First-principles data

* substitutional N at the O site in low-density amorphous InGaZnO4 (ρ = 4.75 g/cm³): HSE06 (relaxed in HSE06) (remark: a learned potential made the glass; not checked against measurements, and a related check on crystals missed; the sites that gave a value needn't be typical) standard deviation over sites of the reaction energy of filling the O vacancy (from ½N2, charge +2 when empty and -1 when filled, Fermi level at the conduction band minimum) 0.58 eV
* bare Mo(110) surface, MoOCl4 adsorbed on a full inhibitor layer of bis(dimethylamino)dimethylsilane (bound by SiMe2(NMe2)2 → SiC6H17N2* + ½ H2; 2.0 per nm²), less one molecule per cell,, 1.54 nm² cell: rev-vdW-DF2//r2SCAN+rVV10 (remark: not checked against measurements) molecular adsorption energy (negative if bound) -5.99 eV
* ZrO2(-111) (monoclinic, clean surface), I atom (in H2ISi; bonded to Si, and to Zr of the surface) of reacted SiH2I2 (split into H2ISi (on O and Zr) and I (on Zr)), coverage 0.75 per nm²: PBEsol ΔSCF on r2SCAN+rVV10 geometries (remark: its lab check passed, but had no case like this; other products may be lower) core-level I 3d5/2 binding energy (from the vacuum level of the adsorbate-free surface, calibrated to one measured line) 625.50 eV
* reaction Ta(N(CH3)2)4(NH3)* → Ta(N(CH3)2)4* + NH3* on N-terminated ε-TaN(10-11): rev-vdW-DF2 (remark: this method missed its lab check) activation barrier from the adsorbed reactant 0.48 eV
* Si4O5N2-on-silicon system with (001) substrate orientation, Si atom (bonded to 2 O at 1.59 to 1.63 Å and 2 N at 1.72 to 1.78 Å; 2.5 Å from the defect's centre; 1.5 Å into the amorphous Si4O5N2 from the interface) at a Si dangling bond (backed by two N and one O) (charge +1; 1.4 Å into the amorphous Si4O5N2 from the interface) in a stack: r2SCAN ΔSCF on HSE06 geometries (remark: atoms' shifts narrowly missed their lab check; one small model of the interface; the frozen core made Si's shifts 12% too large in test molecules; includes this model's interface dipole) core-level Si 2p binding-energy shift (relative to the mean line inside the Si without the defect) 4.27 eV
* reaction Ti(CH3CH(CH3)O)3(NH3)* → Ti(CH3CH(CH3)O)3* + NH3* on N/Ti-terminated TiN(100): rev-vdW-DF2 (remark: the saddle is mainly another motion than the bond's breaking) Ti-N distance in the transition state (breaking bond) 2.99 Å, magnitude of the transition state's imaginary frequency (rigid slab) 108 cm-1, net Bader charge on the adsorbate in the transition state -0.36 e, zero-point correction to the forward barrier -0.01 eV
* polar Pca2₁ phase of HfO2 with 6.25 cat.% Lu and 6.25 cat.% Ta, stress-free, one quasi-random Hf28Lu2Ta2O64 cell, uniform polarization reversal with the polar and spacer layers swapping roles: DFT-r2SCAN (remark: not checked against measurements; another path to the same state is lower) switching barrier 56.6 meV per formula unit
* the reaction Al(C2H5)2(acac)* → Al(C2H5)2* + acac* on Al/Co-terminated CoAl(110), acac: acetylacetonate: harmonic transition-state theory on RPBE//rev-vdW-DF2 (remark: the program warned about an electronic state; DFT didn't follow the whole path; the reactant is unbound in this method, so this means little) log10 of the forward rate constant in s⁻¹ (200 °C) 2.7, log10 of the forward rate constant in s⁻¹ (300 °C) 4.5, log10 of the forward rate constant in s⁻¹ (400 °C) 5.8
* otherwise H-terminated Si(001)-2×1, band of the antisymmetric N-H stretch of NH2 bonded to Ge (one mode per cell) at the reacting site after the step NH3(g) → NH2* + H* (at the two atoms of one dimer (bare Ge and bare Ge)), 2.4 nm² cell: DFT-PBEsol (remark: the product may have lower forms) mean length of the stretching bonds 1.024 Å
* AlN (wurtzite), Sc content 25% of cation sites, (0001) film at +3% biaxial strain, one quasi-random Al36Sc12N48 cell: DFT-PBEsol (remark: the same calculation in r2SCAN+rVV10 missed its lab check) optical permittivity perpendicular to c 5.28, optical permittivity along c 5.64
* surface reaction AlH(CH3)2(ads) + IrF6(ads) → AlH(CH3)2F(ads) + IrF5(ads) on Al/Ir-terminated IrAl(110): rev-vdW-DF2 (remark: this method puts whole depositions too far uphill; a bond is so stretched that an adsorbate may be little more than its pieces; the surface itself rearranges) reaction energy (each species adsorbed separately) -3.08 eV
* electron-induced dipolar dissociation of gaseous CF3CH2OCF2CHF2 into H⁻ and CHF2CF2OCHCF3⁺, parent molecule: 1,1,2,2-tetrafluoroethyl 2,2,2-trifluoroethyl ether: B2GP-PLYP-D3(BJ)//ωB97X-D3(BJ) (remark: not checked against measurements) thermochemical threshold energy at 0 K 12.04 eV